1. ZnHf2C (P6_3/mmc, hexagonal), boron-for-carbon substitution (B_C), 1 out of 8: GGA-PBEsol mean density of states in a window of roughly ±0.4 eV centred on E_F 0.628 states/eV per atom
2. Ca2Pt4NiGe3 (P-4m2), neutral Ca vacancy, 30-atom cell: r²SCAN average outward breathing displacement of the defect's nearest neighbours -0.018 Å, maximum host-atom displacement 0.078 Å
3. Zn2Ni4Ti5Hf (I4/mmm, tetragonal): GAM mean density of states in a window of roughly ±0.4 eV centred on E_F 1.162 states/eV per atom
4. In3As2P (Cmc21): r²SCAN average distance d_avg from As to the 4 nearest atoms 2.642 Å
5. GaScO3 (C2/c, monoclinic), hydrogen-for-oxygen substitution (H_O) (next to 1 Ga and 2 Sc), 1 out of 24: HSE a-axis length 9.738 Å, b 9.073 Å, c-axis lattice parameter 5.408 Å, average distance from the dopant site to its 3 nearest neighbors 1.995 Å, change in average atomic volume 0.110 %
6. (0001)-oriented AlCuW surface (P3_112, trigonal), film 10.6 angstroms in thickness: LDA mean density of states in a window of roughly ±0.2 eV centred on E_F 0.703 states/eV per atom
7. Au2GeSb (R-3m), neutral Ge-on-Sb antisite, 28-atom cell: MS-PBEl mean density of states in a window of roughly ±0.4 eV centred on E_F 0.449 states/eV per atom
8. InPt3La2Si4 (P-4m2, tetragonal), neutral platinum-site vacancy (V_Pt) (5-fold site), 30-atom host supercell: r²SCAN average outward breathing displacement of the defect's nearest neighbours -0.445 Å, maximum host-atom displacement 2.315 Å
9. Pt4YGe, (001)-oriented film, thickness: approx. 14 Å, indexing: ordered cell, substitution: Lu for outermost Y: HSE work function Φ 4.08 eV
10. Pt6IrFe (C2/m, monoclinic), manganese-for-iron substitution (Mn_Fe), 1 out of 4: GGA-PBEsol a-axis length 5.458 Å, b 5.459 Å, c-axis lattice parameter 8.277 Å, average distance from the dopant site to its 12 nearest neighbors 2.702 Å, change in average atomic volume 0.095 %
11. Sc5ZrRh6 (Cmmm), (010) surface, 13.5 Å film: r²SCAN mean distance to the closest neighbouring atom 2.734 Å, geometric slab thickness excluding atomic radii 11.59 Å, minimum nearest-neighbour distance 2.615 Å
12. Sc2Se3 (R-3m, rhombohedral): r²SCAN+rVV10 hole effective mass (harmonic mean over directions) 0.724 m_e
13. (010)-oriented InSrClBr2 surface (P2_1/m, monoclinic), film 14.1 angstroms in thickness: HSE surface energy γ 0.16 J m-2
14. GaAlCu3Y2 (Cm, monoclinic): r²SCAN+SOC ΔE_f -0.41 eV/atom
15. LaRh2Si2 (I4/mmm), (100) surface, 8.2 Å film: r²SCAN surface energy γ 1.59 J m-2
16. Ti5Se4 (I4/m, tetragonal), sodium-for-titanium substitution (Na_Ti) (7-fold site), 6.67% Na doping: HSE mean density of states in a window of roughly ±0.4 eV centred on E_F 0.520 states/eV per atom
17. HgCu2SiSe2Te2 (Fmm2, orthorhombic): GGA-PBEsol mean density of states in a window of roughly ±0.4 eV centred on E_F 0.157 states/eV per atom
18. chalcopyrite ZnSnP2 (I-42d), Ag substituting for Zn, 1 in 8: r²SCAN a-axis length 5.645 Å, c-axis lattice parameter 11.40 Å, average distance from the dopant site to its 4 nearest neighbors 2.454 Å, change in average atomic volume 0.611 %
19. IrB, (100)-oriented film, ca. 8 Å thick, outermost iridium exchanged for platinum: TM computed energy band gap 0.00 eV
20. (10-11)-oriented Ni6Ti7 surface (R-3m, rhombohedral), film 12.3 angstroms in thickness: HISS mean density of states in a window of roughly ±0.2 eV centred on E_F 0.708 states/eV per atom
21. Zn2Hg2SeTe3 (Pm, monoclinic), neutral zinc-site vacancy (V_Zn) (site 2 of 4), 32-atom supercell, referenced to the pure elements: r²SCAN formation energy 2.18 eV
22. ZnLi2SiSe2Te2 (C2, monoclinic): r²SCAN G_H 16.66 GPa, Young's modulus E in the Hill approximation 43.38 GPa, Hill-averaged Poisson ratio 0.302, polycrystalline longitudinal sound velocity 3.719 km/s, transverse sound velocity v_t of the polycrystalline aggregate 1.980 km/s, Debye temperature derived from elastic moduli 224.0 K
23. (10-10)-oriented Ga4Co2RuY surface (R-3m, rhombohedral), film 4.7 angstroms in thickness: HSE12s total magnetic moment per atom 0.58 μ_B/atom
24. Y4CNSe2 (P2/m, monoclinic), neutral selenium-site vacancy (V_Se) (site 2 of 2), 32-atom supercell, referenced to the pure elements: r²SCAN formation energy 4.36 eV